trigonal TaNbN (space group P3m1); DFT-PBEsol; density of electronic states g(E) within roughly 0.4 eV on either side of the Fermi level 0.414 states/eV per atom
tetragonal Pt3Al (space group I4/mcm); DFT-r2SCAN; density of electronic states g(E) within roughly 0.4 eV on either side of the Fermi level 0.477 states/eV per atom
HfZr2CN2 (space group P3m1), P substituting for C, 25% P; DFT-PBEsol; density of electronic states g(E) within roughly 0.4 eV on either side of the Fermi level 0.302 states/eV per atom
hexagonal SrPd5 (space group P6/mmm), V_{Pd}^× center (8-fold site), 36-atom simulation cell; DFT (LDA); density of electronic states g(E) within roughly 0.4 eV on either side of the Fermi level 0.825 states/eV per atom
rhombohedral Zr2CN (space group R-3m), Si_{C} center, substitution level 1/8; r2SCAN+SOC; density of electronic states g(E) within roughly 0.4 eV on either side of the Fermi level 0.274 states/eV per atom
orthorhombic TaNbW2S8 (space group Pmm2), Sb_{W} center (site 2 of 2), substitution level 1/4; PBE+D3(BJ); density of electronic states g(E) within roughly 0.4 eV on either side of the Fermi level 0.363 states/eV per atom
W2GeSi3 (space group Aem2), Al substituting for Si (next to 5 Si and 5 W), 16.7% Al; WC; density of electronic states g(E) within roughly 0.4 eV on either side of the Fermi level 0.238 states/eV per atom
rhombohedral Ti2AlGaO6 (space group R3); DFT-PBEsol; density of electronic states g(E) within roughly 0.4 eV on either side of the Fermi level 0.499 states/eV per atom; spin polarisation of the electronic states near the Fermi level 95.29 %; max. atomic spin moment ms 0.672 μB; energy relative to the composition-weighted average of TiAlO3 and TiGaO3 in their R3c forms 3.180 meV per atom
orthorhombic Ag3Pb3AuSb (space group Pmm2); revPBE; density of electronic states g(E) within roughly 0.4 eV on either side of the Fermi level 0.348 states/eV per atom
rhombohedral ZnAl6 (space group R-3m), V_{Al}^× center (site 1 of 3), 28-atom simulation cell; DFT-PBE; density of electronic states g(E) within roughly 0.4 eV on either side of the Fermi level 0.392 states/eV per atom
hexagonal Sc6CdIn (space group P-6m2); AM05 (remark: doubtful); density of electronic states g(E) within roughly 0.4 eV on either side of the Fermi level 1.340 states/eV per atom
trigonal Ba2TiVS6 (space group P-3m1); DFT-PBE; density of electronic states g(E) within roughly 0.4 eV on either side of the Fermi level 0.413 states/eV per atom; spin polarisation of the electronic states near the Fermi level 22.47 %; max. atomic spin moment ms 0.224 μB